Crystal; System; Method; Remark; ⁶⁷Zn NQCC (C_Q) [MHz]; η (EFG)
amorphous phase of InGaZnO4 (3 K/ps quench); "Zn atom (bonded to 4 O; 3.79 Å from the defect) at an O vacancy holding one H (charge -1; as H on metal; the missing O was bonded to 1 In and 2 Ga; nearest metals Ga at 1.6 Å, In at 1.6 Å, Ga at 2.2 Å, In at 3.1 Å and Ga at 3.6 Å)"; r²SCAN; "such values missed their lab check; a learned potential made the glass; metals trap two of the electrons, and in HSE06 such forms are almost never as stable as charge +1"; 24.0; 0.64